Computed values

AlFe6Ge (No. 123), (1 1 2) surface plane by PET-MAD, on structures that it relaxed and DFT didn't (remark: on (112), O next to Al and Fe, H to Fe) -> energy of H2O's fragments side by side by a learned potential, which relaxed the structures -1.71 eV
C3Nb2Zr2 (No. 12), (3 1 -1) surface plane by PET-MAD, on structures that it relaxed and DFT didn't (remark: on (31−1), next to Nb and Zr) -> energy of H2O's fragments side by side by a learned potential, which relaxed the structures -2.30 eV